Computed values

Crystal & Space group & System & Functional & Remark & Result \\
\hline
Mn at the coincidence interface of Cu(111) with Ta-terminated trigonal Ta2N(0001) & - & one solute atom per 0.72 nm², matched at 13:9 surface cells, rotated by 13.9°, Ta2N strained by -1.2% and -1.2% & RPBE & the same calculation in r2SCAN missed its lab check; an idealized interface, with no sites tried inside the Ta2N; the conductor would break within itself first & Rice-Wang ΔW_sep per solute, solute retained on the cleaved Ta₂N surface (< 0 embrittling) 0.31 eV \\
bare ruthenium(0001) & - & reaction Hf(OtBu)4 → Hf(OtBu)3* + OtBu* (Hf(OtBu)4 = tetrakis(tert-butoxo)hafnium) at a full inhibitor layer of butylphosphonic acid (bound by BuPO3H2 → PC4H10O3* + ½ H2; 5.7 per nm²), supercell area 1.57 nm², p_gas = 10 Pa & transition-state theory on optB88-vdW//r2SCAN+rVV10 & not checked against measurements; a surface atom is drawn up, over an unknown barrier; from a constrained structure, not a true saddle; the reference layer relaxed to a lower form; with estimated vibrations & log10 k_fwd (k_fwd in s⁻¹, adsorbed reactant) at 250 °C -54.5 \\
Al(CH$_3$CH(CH$_2$)CH$_3$)2(acac)* dissociation into Al(CH$_3$CH(CH$_2$)CH$_3$)2* and acac* on Al/Ni-terminated NiAl(110) & - & acac: acetylacetonate & rev-vdW-DF2 & this method missed its lab check; only an estimate, as no saddle converged & activation barrier relative to the adsorbed reactant 1.05 eV; Ea,app (from the gas-phase reactant) -0.16 eV \\
RhSi & Pnma & free-standing 0.31 nm thick (010) film, 2 atomic layers & DFT (r2SCAN) & not checked against measurements & formation energy per atom relative to the parent bulk crystal at 0 K 0.884 eV atom⁻¹; energy relative to bulk, normalised to the nominal surface area (T = 0 K) 1.60 J/m² \\
gaseous cyclopentanone & - & - & ωB97X-D3(BJ) & - & E_ZPE 3.331 eV \\
N on O's site in amorphous In-Zn oxide (In:Zn = 2:1) & - & at an O site originally bonded to In at 2.05 Å, In at 2.10 Å, In at 2.20 Å, In at 2.34 Å & HISS & a learned potential made the glass; not checked against measurements, and a related check on crystals missed; a single hole may be bound too weakly; one site in one model & U_eff -0.05 eV \\
Hf₀.₅Zr₀.₅O₂ in the tetragonal P42/nmc structure with Y replacing 6.25% of the cations, charge-balanced by vacancies on 1.56% of the O sites & - & epitaxially strained to the (111) plane of the polar phase at -1% biaxial strain, in its own lowest-energy orientation, single Hf₁₅Zr₁₅Y₂O₆₃ SQS & DFT (LDA) & the same calculation in r2SCAN+rVV10 missed its lab check & energy difference from the polar Pca2_1 film, E − E_film(Pca2_1) -1.1 meV per formula unit \\
α-quartz SiO2 & P3221 & F on O's site next to F on O's site, charge +1, spin 1/2, about C1 symmetry, nucleus: Si with 3 O at 1.59 to 1.60 Å, with the most spin & hybrid DFT (HSE06) & this charge is never the stable one; the isotropic part lacks core polarization & smallest-magnitude principal value of the ²⁹Si hyperfine tensor -480 MHz; intermediate-magnitude principal value of the ²⁹Si hyperfine tensor -482 MHz; ²⁹Si HF tensor principal value Aii (largest in magnitude) -589 MHz \\
[Ga(H₂O)₆]³⁺(aq) + C₆H₄O₂²⁻(aq) ⇌ [Ga(C₆H₄O₂)(H₂O)₄]⁺(aq) + 2 H₂O & - & ligand, in any protonation state: catecholate & r2SCAN-D4/SMD//B3LYP-D4 with no outer waters & the same calculation in ωB97M-V/SMD missed its lab check; the method's mean absolute error on like measurements is 8.8 log units & log10 of the stability constant at 25 °C 42.5 \\
ZrO₂ in the tetragonal P42/nmc phase with 6.25% aluminum and 3.12% tungsten substitution on the cation sublattice & - & zero pressure, one Zr₂₉Al₂WO₆₄ SQS & DFT (LDA) & not checked against measurements; the tetragonal cell is distorted, and is tetragonal only on average & one third of the trace of the optical dielectric tensor 5.47 \\
gaseous SiMe2(OSiMe3) & - & name: dimethyl(trimethylsiloxo)silicon & binary-encounter-Bethe (BEB) theory on Hartree-Fock orbitals with an ωB97M-V threshold & not checked against measurements & total electron-impact ionization cross section at 8 eV 0.210 Å²; total electron-impact ionization cross section at 10 eV 0.596 Å²; total electron-impact ionization cross section at 12 eV 1.04 Å²; total electron-impact ionization cross section at 15 eV 2.50 Å²; total electron-impact ionization cross section at 20 eV 7.53 Å²; total electron-impact ionization cross section at 30 eV 14.8 Å² \\
(110) surface of tantalum carrying 0.8 Cl per nm² on the terrace & - & etch step *TaCl4 + *Cl → TaCl5(g) (the Ta is an adatom, and takes Cl from the terrace), cell area 1.23 nm² & rev-vdW-DF2//r2SCAN+rVV10 & not checked against measurements; its electronic state is in doubt; the initial surface has a lower form & reaction energy with the product kept adsorbed in its lowest-energy geometry found 0.59 eV \\
HfO₂:Lu,Ta (3.12 and 3.12 cat%, respectively) in the monoclinic P21/c phase & - & zero pressure, one Hf₃₀LuTaO₆₄ SQS & hybrid DFT (HSE06) & not checked against measurements & min(apc, bpc, cpc) 5.129 angstrom; intermediate pseudo-cubic cell parameter 5.175 angstrom; largest of the three pseudocubic cell lengths 5.304 angstrom \\
cleavage of the Si–Si bond in the Si cluster model SiH₂(OH)-SiH₃ by HF in water & - & 3 extra explicit H2O, [etchant] = 1 M, associative pathway & PBE0-D3(BJ)/SMD//B3LYP-D4 & this method missed its lab check & Gibbs energy of activation at 25 °C taken as the largest increase from the reactants or any preceding minimum 83.7 kJ mol⁻¹; lg(k/s⁻¹) per bond from Eyring theory at 25 °C and c(etchant) = 1 mol/L -1.9 \\
methylated silica glass (SiCOH) with equal numbers of methyl groups and Si atoms (simulation cell Si₂₂C₂₂O₃₃H₆₆) & - & reaction Si-O + NH3 → Si-NH2 + H-O of one molecule with one Si-O bond, site selected for a low-energy activated complex, Si–O distance 1.63 Å, first shell of 3 O and 1 C for the attacked Si and 2 Si for the leaving O, Si–O–Si = 140° & PBE0-D3(BJ) on r2SCAN+rVV10 geometries & barely checked against measurements; the glass is a bond-switching model; probably about 0.2 eV too low, to judge by coupled cluster on molecules & reaction barrier measured from the free molecule and the empty glass 1.06 eV \\
(110) face of bare molybdenum & - & ordered monolayer of the carboxylic acid C12H24O3 (R-COOH → RCOO* + ½ H2, R = 11-hydroxyundecyl), surface density 3.58 molecules per nm², 1 in each cell & optB88-vdW on rev-vdW-DF2 geometries & this kind of calculation missed its lab check; such changes were mostly too negative; noisy by about 0.05 eV; a carboxylate has bent over, and binds through its carbon too & coating-induced work function change -0.74 eV \\
gas-phase dissociation GeMeI2⁺ → GeMeI⁺ + I & - & - & ωB97M-V//ωB97X-D3(BJ) & not checked against measurements & ΔE of dissociation at 0 K 2.57 eV \\
InAs:C (F-43m, [C] = 1.1×10²¹ cm⁻³, 6.25% of the In sublattice) & - & periodic supercell, dopant charge state q = 0, undoped r2SCAN+rVV10 cell parameters, site point group -43m & DFT (r2SCAN) & not checked against measurements & ⟨dNN⟩ around C 2.150 angstrom; off-site displacement of the carbon atom 0.00 angstrom; mean undoped-host bond length at the substitution site 2.634 angstrom \\
bixbyite yttrium oxide & - & O-site Cl, lowest-energy configuration for each charge state & DFT (r2SCAN) & not checked against measurements & defect relaxation volume for q = 0 14.0 Å3 \\
interstitial C at the coincidence interface of B20 CoSi(001) with bcc Ta(110) & - & 6:15 surface-cell matching with a 1° twist, tantalum strained in plane by 2.7% and -3.2%, one interstitial solute per 1.15 nm² at its most stable site & DFT (r2SCAN) & not checked against measurements; an idealized interface, with no sites tried inside the Ta; the host has moments that may be an artifact; the interface was relaxed in a higher electronic state & segregation energy referenced to an interstitial site in bulk CoSi (negative values favor segregation) -5.17 eV \\
the reaction Al(N(CH3)2)Cl* → AlCl* + N(CH3)2* on Al/Ir-terminated IrAl(110) & - & - & optB88-vdW//rev-vdW-DF2 & this method puts whole depositions too far uphill & reaction energy at infinite separation of the adsorbed species 0.61 eV \\
B-niobium pentoxide & - & Nb-site Sc & DD-RSH-CAM & a further charge may be stable & highest stable charge q 0.00 e; q_min (lowest stable charge state) -2 e \\
surface obtained by adsorbing 12.0 HCl per nm² on bare a-InGaZnO₄ & - & removal of one surface atom as ZnCl2(g), cell area 1.16 nm² & RPBE//r2SCAN+rVV10 & not checked against measurements; a rebuilt layer, which a real surface needn't reach; an upper bound; one patch of a glass that a learned potential made & minimum removal energy over the sites sampled, any ligands coming from the surface 0.61 eV \\
Mg-Nb co-doped wurtzite GaN with 16.7% Mg and 8.33% Nb on the cation sites & - & zero pressure, one Ga₃₆Mg₈Nb₄N₄₈ SQS & hybrid DFT (HSE06) & not checked against measurements & thickness-extensional coupling factor squared, k_t² 3.1 % \\